DFT results

MgZrNi$_4$ intermetallic (F$\bar{4}$3m) was studied in linear response in LDA, where its Stoner factor (maximum value) equals 0.56. In the lab, MnF2 (P42/mnm) shows an ordered moment of 5 μB (rutile, for Mn). Within PBE, rutile MnF2 (P42/mnm) is found to have a highest magnetic moment on any atom of 4.17 μB, a magnetization of 0.00 T and an energy of the lowest non-ferromagnetic order relative to the ferromagnetic state of -51.5 meV per magnetic atom. Within r2SCAN+D4, As$_8$S$_9$Cl$_2$ (Cm) is found to have a mass per unit volume of 3.12 g/cm^3 and an energy relative to the most stable decomposition products of 34 meV per atom. VReCl$_6$ (vanadium rhenium chloride) (P31m) was studied in r2SCAN+rVV10, where its mass per unit volume equals 3.94 g/cm^3, its energy relative to the most stable decomposition products equals 26 meV per atom and its cohesive energy equals 3.88 eV per atom. Within HSE06, Sc$_2$CS (P6$_3$/mmc) is found to have a theoretical minimum direct band gap of 1.30 eV. FePt$_5$Si (iron platinum silicide) (P4/mmm) was studied in r2SCAN, where its cell volume per atom equals 15 A^3/atom. ZrTiCo$_2$ intermetallic (Fm$\bar{3}$m) was studied in r2SCAN, where its ΔE$_f$ equals -0.3 eV per atom. RbCr5Se8 (C2/m) was studied in r2SCAN, where its ΔE$_f$ equals -1.0 eV per atom.